With r2SCAN+D3(BJ), we obtain for the (0 1 0) surface of copper indium sulfide CuInS$_{2}$ in Pna2$_{1}$ (slab thickness = 15.5 Å) a calculated minimum direct band gap of 0.780 eV. Measurements on bulk CuInS2 (I-42d) find a band gap of 1.55 eV (bulk).